Simulation summary

| crystal | space group | system | functional | remark | result |
|---|---|---|---|---|---|
| β-BeO | - | V_O center | r2SCAN with HSE06 band edges | further charges may be stable | emission width at 300 K (electron capture at charge +1) 0.97 eV |
| 2H-YCuO2 | P63/mmc | interstitial O | r2SCAN with HSE06 band edges | further charges may be stable | emission width at 300 K (electron capture at charge 0) 0.44 eV |
| BaGe2P2 | P42mc, no. 105 | Si_P center | r2SCAN with HSE06 band edges | - | emission width at 300 K (electron capture at charge 0) 0.23 eV |
| rutile SnO2 | P42/mnm | Cr on Sn's site | r2SCAN with HSE06 band edges | - | emission width at 300 K (electron capture at charge +1) 0.58 eV |